[DFT-PBEsol] ordered CdSe0.5S0.5 [P-4m2]: calculated density = 5.264 g/cm^3, average nearest-neighbor distance = 2.561 Å, average distance between Se and its 4 nearest neighbours = 2.624 Å, average distance between S and its 4 nearest neighbours = 2.540 Å
[rVV10] Sn2GeSb6S3Te9 [Cm]: calculated density = 5.708 g/cm^3, average nearest-neighbor distance = 2.965 Å, a = 7.432 Å, length of lattice vector b = 12.89 Å, cell length c = 14.11 Å, lattice parameter β (conventional cell) = 100.3 deg